DFT results

Compound & Space group & Case & Method & Remark & Result \\
\hline
gaseous Mn2(C8H19N2)2(NEt2)2 (C8H19N2 has SMILES CC[N-]C(C)(C)CN(C)C) & - & from the crystal with space group P-1, 2 formula units per primitive cell & rev-vdW-DF2 & the crystal's bond lengths may be wrong, to judge by measurements & dipole moment 0.00 D; mean Mn-N bond length 2.100 Å; mean bridged Mn-Mn distance 2.493 Å \\
a-HfO2 with a surface OH coverage of 6.7 per nm² & - & reaction O-H* + ZrCl4 → O-ZrCl3* + HCl, surface cell area 1.19 nm², p = 10 Pa & transition-state theory on r²SCAN+rVV10 & this method missed its lab check on sticking probabilities; includes a surface proton's move; one patch of a glass that a learned potential made; with estimated vibrations & Arrhenius activation energy of the reaction from the adsorbed state (250 °C) 0.95 eV; log10 of the prefactor of the reaction from the adsorbed state in s⁻¹ (250 °C) 12.9; log10 of the rate constant of the reaction from the adsorbed state in s⁻¹ (250 °C) 3.7; log10 of the reverse rate constant in s⁻¹ (250 °C) 11.3 \\
bare Ru(0001) & - & reaction AlH3(NMe3) → AlH2(NMe3)* + H* (AlH3(NMe3) = trihydrido(trimethylamine)aluminium) at a full inhibitor layer of aniline (bound by aniline → C6H6N* + ½ H2; 1.9 per nm²), 1.57 nm² cell, gas at 10 Pa & transition-state theory on r²SCAN+rVV10 & not checked against measurements; no path to this product was searched; with estimated vibrations & log10 of the reverse rate constant in s⁻¹ (250 °C) 12.7 \\
the gas-phase reaction AsH3 → AsH2 + H & - & - & CCSD(T)//PBE0-D3(BJ) & - & bond dissociation enthalpy at 298 K 309.7 kJ/mol \\
Cr/1H-WS2 monolayer with one upper-face S monovacancy (one Cr atom, no substrate) & - & - & HSE06+rVV10 on r²SCAN+rVV10 geometries & the same calculation in r2SCAN+rVV10 missed its lab check & binding energy (at its deepest site, against the free atom, positive if bound) 2.70 eV; energy relative to the free atom (at the transition state for passing through) 2.75 eV; energy relative to an adatom on the pristine sheet (at its deepest site) -1.87 eV; energy relative to an adatom on the pristine sheet (at the transition state for passing through) 3.58 eV \\
gaseous SiH2(NHMe2) & - & name: (dimethylamine)dihydridosilicon & ωB97M-V without VV10//ωB97X-D3(BJ) & - & dipole moment 5.29 D \\
the aqueous cleavage of the In-O bond of [In(OH)3-OSi(OH)3]⁻ (a cluster model of a silicate of In) by HF with H3O⁺ & - & 3 further explicit waters, etchant at 1 mol/L, its parts already together, a path on which the metal first binds the new group & LC-ωPBE-D3(BJ)/SMD//B3LYP-D4 & this method missed its lab check; includes the metal's uptake of water; the metal may hold too few waters; forms with a further bridge, which can be much lower, were left out & Gibbs energy of the product complex relative to the separated reactants (25 °C) -80.9 kJ/mol \\
isolated Cu adatom at an Zn-alloyed B-type step edge on Cu(111) (Zn in alternate edge sites) & - & - & RPBE & the same calculation in r2SCAN+rVV10 missed its lab check on metal adatoms; the added element's arrangement is assumed & adsorption energy at the step's foot, from the free atom (negative if bound) -2.811 eV \\
gaseous V(NH2) & - & name: amidovanadium & binary-encounter-Bethe (BEB) theory on Hartree-Fock orbitals with an ωB97M-V threshold & not checked against measurements; Hartree-Fock's electronic state may differ from DFT's & electron-impact ionization rate coefficient (Maxwellian electrons, kT = 2 eV) 1.2e-15 m³/s; electron-impact ionization rate coefficient (Maxwellian electrons, kT = 3 eV) 5.2e-15 m³/s; electron-impact ionization rate coefficient (Maxwellian electrons, kT = 5 eV) 2e-14 m³/s; electron-impact ionization rate coefficient (Maxwellian electrons, kT = 10 eV) 6.9e-14 m³/s \\
interstitial O at the coincidence interface of NiAl(110) with two sheets of graphene & - & one solute atom per 1.04 nm², matched at 9:20 surface cells, rotated by 30°, graphene strained by 0.8% and -1.2% & rev-vdW-DF2 & not checked against measurements; an idealized interface, with no sites tried inside the graphene & segregation energy from an interstitial site in bulk NiAl (negative if bound) (most stable site) -2.29 eV \\
BuOH adsorbed on α-cristobalite SiO2(101) with 4.9 single silanols per nm² & - & undissociated, 0.61 molecules/nm² & rev-vdW-DF2//r²SCAN+rVV10 & the same calculation in r2SCAN+rVV10 missed its lab check & adsorption energy (negative if bound) -0.92 eV \\
substrate-free ZrO2 film with a thickness of 6 cation layers, cut parallel to the (001) plane of the polar Pca21 crystal & - & polar axis c, 1×2 cell, with 2 × (OH⁻ added on the positive face and H⁺ added on the negative face), doped with 2 N for O and 1 O vacancy per 53 Å² cell, dopants in the outermost cation layer at the polarization's negative face & r²SCAN on r²SCAN+rVV10 geometries & not checked against measurements; sensitive to the arrangement of H & change on doping in the vacuum-level step (polarization's positive face minus polarization's negative face) -1.08 eV \\
reaction MoO2(CH3C(O)CC(CH3)O)(acac)* → MoO2(acac)* + CH3C(O)CC(CH3)O* on Mo(110) & - & acac: acetylacetonate & rev-vdW-DF2 & this method missed its lab check; close to its periodic image, so may depend on the cell's size; the barrier may be too low, as DFT didn't follow the whole path; the barrier may be far too high, as the path may not begin at the reactant's lowest pose & activation barrier from the adsorbed reactant 0.70 eV \\
yttrium- and titanium-doped Pca2_1 Hf0.5Zr0.5O2 with the two dopants on 12.5% and 6.25% of the cation sites respectively and 3.12% of the O sites vacant for charge compensation & - & σ = 0, single SQS configuration, Hf13Zr13Y4Ti2O62 & r²SCAN+rVV10 & not checked against measurements & mean optical permittivity 4.83 \\
a vacancy of W in free-standing monolayer WS2 (2H) under 4% biaxial tension & - & - & rev-vdW-DF2 & - & most stable charge with Fermi level in mid gap 0.00 e \\
gas-phase reaction Li(iPr-amd) + H2O → Li(OH) + HiPr-amd & - & iPr-amd: N,N'-diisopropylacetamidinato & PBE0-D3(BJ) & not checked against measurements & reaction enthalpy at 298 K 39.6 kJ/mol; reaction entropy at 298 K and 1 bar 13 J/(mol K) \\
CuAu-I ordered InGaAs2 & - & native arsenic interstitial, atomically ordered alloy, global-minimum geometry for each charge state q & DFT (r2SCAN) & not checked against measurements & relaxation volume (charge +1, Fermi level at the valence band top) 32.2 Å³; relaxation volume (charge +1, Fermi level at the conduction band bottom) 47.6 Å³; slope of the formation energy with tensile biaxial strain in the (001) plane (charge +1, Fermi level at the valence band top) -251 meV/%; slope of the formation energy with tensile strain under uniaxial stress along [100] of the tetragonal cell (charge +1, Fermi level at the valence band top, minimum over orientations) -139 meV/%; slope of the formation energy with tensile strain under uniaxial stress along [100] of the tetragonal cell (charge +1, Fermi level at the valence band top, maximum over orientations) -108 meV/% \\
InAs (F-43m) with Si on 6.25% of the In sites (1.1×10²¹ cm⁻³) & - & periodic array of neutral dopants, at the undoped r2SCAN+rVV10 lattice, no spin-orbit coupling & HSE06 on r²SCAN geometries & this method missed its lab check; the sampled k-points may miss some valleys & rise of the absorption edge (undoped host with as many electrons in jellium) 1.578 eV; optical effective mass (undoped host with as many electrons in jellium) 0.248 m_e; unscreened plasma energy (undoped host with as many electrons in jellium) 2.49 eV \\
IrH(PF3)2_ad → Ir(PF3)2_ad + H_ad on IrSi (011) (Si-terminated, axes b < a < c) & - & - & harmonic transition-state theory on r²SCAN+rVV10//rev-vdW-DF2 & the same calculation in rev-vdW-DF2 missed its lab check on barriers & log10 of the forward rate constant in s⁻¹ (200 °C) 7.5; log10 of the forward rate constant in s⁻¹ (300 °C) 8.5; log10 of the forward rate constant in s⁻¹ (400 °C) 9.2; log10 of the backward rate constant in s⁻¹ (300 °C, per site at unit coverages) 8.0 \\
adsorbate-free wurtzite ZnO(10-10) & - & etch step *OH + *OH → *O + H2O(g) (H2O forming from OH and a neighbouring OH; once the site has reacted with 2 HCl), 1.34 nm² surface cell & rev-vdW-DF2//r²SCAN+rVV10 & not checked against measurements; a better way to the gas may need less & desorption energy of the gaseous product 1.19 eV \\
CHCCCHCHC adsorbed on Ni/Si-terminated NiSi(111) & - & - & optB88-vdW//rev-vdW-DF2 & the same calculation in rev-vdW-DF2 missed its lab check & formation energy (against CH4(g) and H2(g)) 7.86 eV \\
amorphous InGaZnO4 & - & O atom (bonded to 1 In, 1 Ga and 1 Zn; 3.93 Å from the defect) at an O vacancy holding one H (charge +1; as H on metal; the missing O was bonded to 3 In and 1 Zn; nearest metals Zn at 1.8 Å, In at 2.1 Å, In at 2.4 Å, In at 2.5 Å and Ga at 3.6 Å) & HSE06 on r²SCAN geometries & such values missed their lab check; a learned potential made the glass & quadrupole coupling C_Q of ¹⁷O 4.71 MHz \\
bixbyite In2O3 & Ia-3 & interstitial O, charge -1, spin 1/2, about C1 symmetry, nucleus: In with 7 O at 2.15 to 2.42 Å, 2.15 Å from the atom with the most spin & hybrid DFT (HSE06) & this charge is never the stable one; the isotropic part lacks core polarization & isotropic ¹¹⁵In hyperfine coupling a -138 MHz; axial ¹¹⁵In hyperfine coupling b (A∥ = a + 2b) -4.46 MHz \\
ZrO2:Gd (Pca2₁, 6.25% cation-site substitution, 1.56% of O sites vacant for charge balance) & - & (111) layer under equibiaxial strain of 0%, one Zr30Gd2O63 special quasi-random cell, domain-wall-free switching with interchange of spacer and polar sublayers & DFT-PBEsol & not checked against measurements & switching barrier 20.9 meV per formula unit; energy of the reversed state relative to the start, with the dopants left in place 6.5 meV per formula unit; spontaneous polarization (half the charge switched along c) 48.4 μC/cm² \\
carbon & Fd-3m & sulfur substitutional, +2 charge state, 1 × 10²⁰ defects per cm³, excluding phonon scattering by free carriers & HSE06 (partly with r²SCAN force constants) + T-matrix and Boltzmann transport & the same calculation in r2SCAN missed its lab check on dopants that give free carriers; from a small supercell, whose images affect the defect strongly & mean phonon-defect scattering rate from the mass change alone (4 THz) 0.12 ns⁻¹; mean phonon-defect scattering rate from the mass change alone (6 THz) 0.75 ns⁻¹; mean phonon-defect scattering rate from the mass change alone (8 THz) 3.1 ns⁻¹; mean phonon-defect scattering rate from the mass change alone (12 THz) 42 ns⁻¹; mean phonon-defect scattering rate from the mass change alone (16 THz) 130 ns⁻¹; mean phonon-defect scattering rate from the mass change alone (24 THz) 63 ns⁻¹ \\
MoBr4 on a tetragonal MoSi2(110) surface terminated by both Mo and Si atoms & - & - & detailed balance with unit sticking on r²SCAN+rVV10//rev-vdW-DF2 & the same calculation in rev-vdW-DF2 missed its lab check on binding energies & log10 of the desorption rate constant in s⁻¹ (200 °C) -38.7; log10 of the desorption rate constant in s⁻¹ (300 °C) -28.7; log10 of the desorption rate constant in s⁻¹ (400 °C) -21.8 \\
amorphous oxide of In and Ga in the atomic ratio 2:1 & - & O atom (neighbours In at 2.12 Å (which has 5 O), In at 2.19 Å (5 O), In at 2.27 Å (5 O), In at 2.45 Å (6 O); 3.26 Å from the defect) at an O vacancy (charge +1; the missing O was bonded to 4 In; nearest metals In at 2.1 Å, In at 2.2 Å, In at 2.3 Å, In at 2.7 Å and Ga at 3.6 Å) & LAK on r²SCAN geometries & a learned potential made the glass; this form is never the stable one in HSE06 & net s spin on the atom (in its PAW sphere) 0.007 electrons; net p spin on the atom (in its PAW sphere) 0.073 electrons \\
the reaction AlCpCl* → Al(Cp)* + Cl* on Al-terminated RuAl(100) & - & - & harmonic transition-state theory on optB88-vdW//rev-vdW-DF2 & the same calculation in rev-vdW-DF2 missed its lab check on barriers; a lower minimum than the products' lies just after the saddle & log10 of the backward rate constant in s⁻¹ (300 °C, per site at unit coverages) 11.3 \\
gaseous Ru(OH)3⁻ & - & singlet, anion of: trihydroxoruthenium & r²SCAN-D4//ωB97X-D3(BJ) & a ground state's spin is unsure & electronic energy of the triplet relative to the singlet 0.05 eV; electronic energy of the quintet relative to the singlet 0.34 eV \\
acid dissociation equilibrium [In(H2O)6]³⁺ ⇌ [In(OH)(H2O)5]²⁺ + H⁺ in water & - & - & DLPNO-CCSD(T)/CBS//B3LYP-D4 plus ωB97M-V/SMD solvation with no outer waters and a literature proton hydration energy & the same calculation in ωB97M-V/SMD missed its lab check; the method's mean absolute error on like measurements is 4.4 log units & pKa at 25 °C -1.1 \\
one Ti atom on free-standing monolayer 1H-MoSe2 with two Se vacancies, one in each face and as close as they can be & - & - & rev-vdW-DF2 on r²SCAN+rVV10 geometries & not checked against measurements; leaving the opening costs more & barrier to pass through the sheet from where it lands 2.17 eV \\
4H-carborundum & - & rhenium dopant on a carbon site, substitutional site 2a, coordination number 4 with Si ligands, mean bond length at the site 1.89 Å & hybrid DFT (HSE06) & - & emission width at 300 K (hole capture at charge 0) 0.42 eV \\